Within r2SCAN+rVV10, BaCuGeO (I4/mmm, No. 139) is found to have a crystallographic density Dx of 6.51 g/cm3, an E_compound − E_competing phases of 122 meV per atom, a cohesive energy (E_coh) of 4.66 eV/atom and a total DOS at the Fermi energy of 0.18 per eV per atom.
Measurements on In2TiO5 (Pnma) find a density of 6.25 g/cm³ (measured density). In2TiO5 (Pnma) was studied in r2SCAN+rVV10, where its crystallographic density Dx equals 6.08 g/cm3, its E_compound − E_competing phases equals 90 meV per atom and its cohesive energy (E_coh) equals 5.43 eV/atom.
Within r²SCAN, VFeB₆ (P6₃/mmc, No. 194) is found to have a crystallographic density Dx of 4.30 g/cm3, an E_compound − E_competing phases of 200 meV per atom, a cohesive energy (E_coh) of 5.97 eV/atom and a total DOS at the Fermi energy of 0.20 per eV per atom.
Within r²SCAN, MgCo2Ge2 (I4/mmm) is found to have a crystallographic density Dx of 6.49 g/cm3, an E_compound − E_competing phases of 84 meV per atom, a cohesive energy (E_coh) of 3.87 eV/atom and a total DOS at the Fermi energy of 0.38 per eV per atom.
Within r2SCAN+U, cubic spinel NiRh₂O₄ is found to have a crystallographic density Dx of 7.06 g/cm3 and an E_compound − E_competing phases of 50 meV per atom.
Within GGA-PBEsol, HfTiCN (R3m) is found to have a crystallographic density Dx of 9.74 g/cm3, an E_compound − E_competing phases of 54 meV per atom and a total DOS at the Fermi energy of 0.31 per eV per atom.
Within r²SCAN, MnCo₂Si₃ (Cmmm, No. 65) is found to have a crystallographic density Dx of 6.83 g/cm3, an E_compound − E_competing phases of 119 meV per atom, a cohesive energy (E_coh) of 4.77 eV/atom and a total DOS at the Fermi energy of 0.28 per eV per atom.
Measurements on HgCrO4 (monoclinic) find a density of 6.06 g/cm³ (298 K). HgCrO4 (I41/amd) was studied in r2SCAN+U, where its crystallographic density Dx equals 6.49 g/cm3 and its E_compound − E_competing phases equals 56 meV per atom.
Within r²SCAN, Ti₄Al₃Si (P4/mmm, No. 123) is found to have a crystallographic density Dx of 4.02 g/cm3, an E_compound − E_competing phases of 84 meV per atom, a cohesive energy (E_coh) of 4.75 eV/atom and a total DOS at the Fermi energy of 0.67 per eV per atom.
RaRhAl₄ (Pmma, No. 51) was studied in r²SCAN, where its crystallographic density Dx equals 5.36 g/cm3, its E_compound − E_competing phases equals 33 meV per atom, its cohesive energy (E_coh) equals 4.06 eV/atom and its total DOS at the Fermi energy equals 0.35 per eV per atom.
KY₄Th₃As₆Te₂ (P2/m, No. 10) was studied in r²SCAN, where its crystallographic density Dx equals 6.65 g/cm3, its E_compound − E_competing phases equals 23 meV per atom, its cohesive energy (E_coh) equals 5.24 eV/atom and its total DOS at the Fermi energy equals 0.30 per eV per atom.
Within r²SCAN, Ba₂Ir₉Al₉ (P4/nmm, No. 129) is found to have a crystallographic density Dx of 10.90 g/cm3, an E_compound − E_competing phases of 21 meV per atom, a cohesive energy (E_coh) of 5.94 eV/atom and a total DOS at the Fermi energy of 0.20 per eV per atom.
Within r2SCAN+rVV10, La₄SiTe₃ (Pm3̄m, No. 221) is found to have a crystallographic density Dx of 6.09 g/cm3, an E_compound − E_competing phases of 53 meV per atom, a cohesive energy (E_coh) of 5.25 eV/atom and a total DOS at the Fermi energy of 0.43 per eV per atom.
Within r²SCAN, CdGeN₂ (Pna2₁, No. 33) is found to have a crystallographic density Dx of 6.74 g/cm3, an E_compound − E_competing phases of -7 meV per atom and a cohesive energy (E_coh) of 3.74 eV/atom.
Within r²SCAN, KAu₃Hf₂O₆ (C2/m, No. 12) is found to have a crystallographic density Dx of 9.57 g/cm3 and a cohesive energy (E_coh) of 5.49 eV/atom.
Within r2SCAN+U+rVV10, Mn(H₂PO₃)(H₂PO₂) (Cc, No. 9) is found to have a crystallographic density Dx of 2.56 g/cm3 and an E_compound − E_competing phases of 26 meV per atom.
Within r²SCAN, SrBAsO₅ (P3₁, No. 144) is found to have a crystallographic density Dx of 4.21 g/cm3, an E_compound − E_competing phases of -13 meV per atom and a cohesive energy (E_coh) of 5.53 eV/atom.
Within r²SCAN, LuCoGa (Pnma, No. 62) is found to have a crystallographic density Dx of 9.85 g/cm3, an E_compound − E_competing phases of 10 meV per atom, a cohesive energy (E_coh) of 4.43 eV/atom and a total DOS at the Fermi energy of 0.62 per eV per atom.
Within r2SCAN+U, LuV₂O₆ (P1̄, No. 2) is found to have a crystallographic density Dx of 5.89 g/cm3 and an E_compound − E_competing phases of 65 meV per atom.
Within r2SCAN+D4, P₂Te₃O₁₄ (R3̄m, No. 166) is found to have a crystallographic density Dx of 4.31 g/cm3 and an E_compound − E_competing phases of 47 meV per atom.
Within r²SCAN, Y9CN5F6 (Cm) is found to have a crystallographic density Dx of 5.49 g/cm3, an E_compound − E_competing phases of 8 meV per atom, a cohesive energy (E_coh) of 6.23 eV/atom and a total DOS at the Fermi energy of 0.14 per eV per atom.
AlV₂Se₄ (P1̄, No. 2) was studied in r2SCAN+rVV10, where its crystallographic density Dx equals 5.37 g/cm3, its E_compound − E_competing phases equals 23 meV per atom and its cohesive energy (E_coh) equals 4.50 eV/atom.
Measurements on In2Se3 (hexagonal) find a density of 5.8 g/cm³ (298 K). Measurements on In2Se3 (phase not stated) find a cohesive energy of 3.05 eV per atom (heats of formation). In₂Se₃ (Fddd, No. 70) was studied in r2SCAN+rVV10, where its crystallographic density Dx equals 5.97 g/cm3 and its cohesive energy (E_coh) equals 3.32 eV/atom.
Within r²SCAN, RbCa₂Th₂Ti₄VO₁₆ (P2₁/c, No. 14) is found to have a crystallographic density Dx of 5.64 g/cm3, an E_compound − E_competing phases of 45 meV per atom and a cohesive energy (E_coh) of 6.70 eV/atom.
Bi₄Ti₉O₁₈ (P1̄, No. 2) was studied in r²SCAN, where its crystallographic density Dx equals 5.38 g/cm3, its E_compound − E_competing phases equals 76 meV per atom, its cohesive energy (E_coh) equals 6.13 eV/atom and its total DOS at the Fermi energy equals 0.14 per eV per atom.
Within r²SCAN, CePmN₂ (Fd3̄m, No. 227) is found to have a crystallographic density Dx of 7.94 g/cm3, an E_compound − E_competing phases of -3 meV per atom and a total DOS at the Fermi energy of 0.59 per eV per atom.
In experiments on Cu2CdSiS4 (orthorhombic, Pmn21), the density is 4.27 g/cm³ (X-ray density). Within r2SCAN+rVV10, Cu₂CdSiS₄ (I4̄2m, No. 121) is found to have a crystallographic density Dx of 4.37 g/cm3, an E_compound − E_competing phases of -15 meV per atom and a cohesive energy (E_coh) of 3.97 eV/atom.
Zn3Be13O16 (I-43m) was studied in r²SCAN, where its crystallographic density Dx equals 3.82 g/cm3, its E_compound − E_competing phases equals 96 meV per atom and its cohesive energy (E_coh) equals 5.71 eV/atom.
Within r2SCAN+rVV10, Ag7CdMnIn7Te12Se4 (P1) is found to have a crystallographic density Dx of 5.83 g/cm3, an E_compound − E_competing phases of 34 meV per atom and a cohesive energy (E_coh) of 3.08 eV/atom.
Within r2SCAN+U+rVV10, TiOsO₃ (R3̄, No. 148) is found to have a crystallographic density Dx of 9.10 g/cm3 and an E_compound − E_competing phases of 453 meV per atom.
Within GGA-PBEsol, Ba₄HfO₆ (R3̄c, No. 167) is found to have a crystallographic density Dx of 7.00 g/cm3 and an E_compound − E_competing phases of 47 meV per atom.
Measurements on YSF (P63/mmc) find a density of 3.97 g/cm³ (hexagonal β, X-ray density). beta-YSF was studied in r²SCAN, where its crystallographic density Dx equals 3.92 g/cm3, its E_compound − E_competing phases equals 38 meV per atom and its cohesive energy (E_coh) equals 5.95 eV/atom.